DFT results

Formula  Symmetry  Case  Method  Result  observed
Ba2ZnWO6  Fm-3m  -  r2SCAN+rVV10  modulus of elasticity in shear 66 GPa; Young's modulus (Y) 173 GPa  -
SrCeN2  R-3m  -  r2SCAN+rVV10  density 6.25 g cm⁻³; signed distance to the hull of all other phases (positive above) -119 meV per atom; cohesive energy E_c 5.43 eV atom⁻¹  -
FeIn₈V₇O₃₂  Fmm2, no. 42  -  HSE06  calculated bandgap 2.59 eV  -
Ba₈Ti₃Nb₄O₂₄  P3m1, no. 156  -  r2SCAN  cell volume per atom 14.1 Å³/atom  -
Sc4BiS2  Pnma  -  r2SCAN+rVV10  K_0 90 GPa  -
orthorhombic dicobalt silicide  -  nonmagnetic calculation  r2SCAN  density 7.88 g cm⁻³; cohesive energy E_c 4.98 eV atom⁻¹; D(E_F) 0.912 per eV per atom  Co2Si (C37, Pnma): density = 7.28 g/cm³
cadmium pertechnetate  P3̄m1, no. 164  -  G₀W₀@r2SCAN (with r2SCAN's spin-orbit coupling added)  calculated minimum direct band gap (G0W0+SOC) 6.12 eV; lowest direct bandgap relative to the fundamental bandgap (one-shot GW with spin-orbit interaction) 0.07 eV  -
KNaNdTaO₅(101) slab  P4/nmm, no. 129  -  r2SCAN  specific surface energy 0.66 J/m^2  -
Sc₅In  Cmmm, no. 65  -  r2SCAN  E_form -0.21 eV atom⁻¹  -
YScSe₃  Pnma, no. 62  point defect Vac_Sc⁰, in the scandium-rich limit  r2SCAN  ΔE_f 6.97 eV  -
NaC3ON3  Pbca  -  r2SCAN+rVV10  hole self-trapping energy 0.835 eV; self-trapped hole level depth 1.98 eV  -
Th2Se5  Pbcn  W on Th's site  the study of a defect (r2SCAN, against HSE06's band edges)  formation energy of the defect with the Fermi level at mid-gap, under growth conditions that favour it 3.77 eV  -